- CaCu2O4 (space group I41/a): r2SCAN+U G 60 GPa, elastic modulus (E) 156 GPa
- Mg₃TeSe₂ (space group Cc), (010) surface plane: the study of adsorption in HSE06 (starting from r2SCAN+rVV10's structures) oxygen adsorption energy calculated with the HSE06 hybrid functional 1.08 eV, sulfur adsorption energy calculated with the HSE06 hybrid functional 0.43 eV, E_ads(O) − E_ads(S) (HSE06) 0.65 eV
- Pd₂BiSe (space group P6̄m2), (0001) surface plane: r2SCAN+rVV10 surface energy per unit area 0.82 J m-2
- Ti₄FeSb₂ (space group I4/mcm): DFT-r2SCAN elongation of the crystal's equilibrium form 1.37, particle flatness (Wulff model) 1, surface area fraction of the dominant form on the equilibrium crystal shape 58 %, ⟨γ⟩_Wulff 1.18 J m-2, formation energy of a 5-nanometer particle -0.272 eV atom⁻¹, sphericity Ψ of the equilibrium particle shape 0.89
- LaHBrF (space group R3̄m): r2SCAN+U, at the ground state's structure estimated EC − E_5d(Ce³⁺) 0.42 eV
- TbCd2Sn (space group P4/mmm): r2SCAN+rVV10 ΔHf -0.51 eV atom⁻¹
- GdAl₂Si₂ (space group P3̄m1), (101̄2) surface plane: DFT-r2SCAN WF 4.25 eV
- Dy₃Ag₄Sn₄ (space group Immm): DFT-r2SCAN ΔHf -0.54 eV atom⁻¹
- Cu2CdSiSe3S (space group Pmn21): DFT-r2SCAN G 27 GPa, elastic modulus (E) 72 GPa
- Dy₂SbSe (space group Pmmn), (010) surface plane: r2SCAN+rVV10 WF 3.25 eV
- CaCu₃Mn₂Ru₂O₁₂ (space group Pn3̄): DFT-r2SCAN (remark: the magnetic order is undecided) maximum local magnetic moment 2.75 Bohr magnetons, magnetisation μ0M 0.30 T, magnitude of the spin polarisation of the Fermi-level density of states 100 %, energy of the lowest non-ferromagnetic order relative to the ferromagnetic state -21 meV per magnetic atom
- Nb₂Co₃Ge (space group P6₃/mmc): DFT-PBEsol G 113 GPa, elastic modulus (E) 292 GPa